Simulation summary

compound  symmetry  system  method  remark  result
4H-SiC  -  (V(Si) + F(C)) complex, 4H polytype, charge 0, spin 1/2, on the hexagonal site of C and the quasi-cubic site of Si, about C1 symmetry, nucleus: F with 2 Si at 1.89 to 1.94 Å, part of the defect, 3.48 Å from the atom with the most spin  HSE06 hybrid DFT  in a test radical the isotropic part was over 25% off the all-electron value  isotropic ¹⁹F hyperfine coupling a -10.4 MHz; axial ¹⁹F hyperfine coupling b (A∥ = a + 2b) 1.48 MHz
α-quartz SiO2  P3_221, trigonal  (V(Si) + F(O)) complex, charge -2, spin 1/2, about C1 symmetry, nucleus: F with 1 Si at 1.57 Å, part of the defect, 2.68 Å from the atom with the most spin  DD-PBE0 on HSE06 geometries  HSE06, which gave the structure, may spread the hole too far  isotropic ¹⁹F hyperfine coupling a -12.8 MHz; axial ¹⁹F hyperfine coupling b (A∥ = a + 2b) 2.49 MHz; net spin on the atom (in its Voronoi cell) -0.002 electrons
InGaZnO4  P2/m  Al on Ga's site next to interstitial F, Ga and Zn ordered in rows, charge 0, spin 1/2, about C1 symmetry, nucleus: F with 1 Al at 1.78 Å and 2 Zn at 1.97 to 2.13 Å, part of the defect, 2.18 Å from the atom with the most spin  HSE06 hybrid DFT  in a test radical the isotropic part was over 25% off the all-electron value  isotropic ¹⁹F hyperfine coupling a 76.9 MHz; axial ¹⁹F hyperfine coupling b (A∥ = a + 2b) 89.4 MHz
monoclinic HfO2  P21/c  F on O's site next to interstitial H, charge +1, spin 1/2, on the O site with 3 Hf at a mean 2.08 Å, about C1 symmetry, nucleus: F with 3 Hf at 2.15 to 2.26 Å and 1 O at 2.47 Å, part of the defect, 3.9 Å from the atom with the most spin  PBEsol on HSE06 geometries  this charge is never the stable one; in a test radical the isotropic part was over 25% off the all-electron value  isotropic ¹⁹F hyperfine coupling a -0.49 MHz; axial ¹⁹F hyperfine coupling b (A∥ = a + 2b) 0.62 MHz